First-principles data

Measurements on InCuTe2 (I-42d) find a band gap of 0.95 eV (chalcopyrite, 298 K). PBEsol gives chalcopyrite InCuTe2 (remark: doubtful: the gap is so narrow that the bands may be crossed or inverted) a calculated E_gap of 0.07 eV.
PBEsol predicts that Co5PtFeMn (Pmmm) (+2% uniaxial strain along [010]) has a calculated E_gap of 0.00 eV.